* OH-terminated α-cristobalite SiO₂(101) with 4.9 single Si-OH groups per nm², band of the C-C stretch of CH bonded to two C and Ru (mixed with the bend of CH bonded to two C and Ru; the higher in wavenumber of 2 such; 2 modes per cell) at the reacting site after the step O-H* + RuCp2 → O-Ru(C5H5)* + CpH, 1.6 nm² cell: rev-vdW-DF2 (remark: the product may have lower forms) average interatomic distance in the bonds that stretch 1.442 Å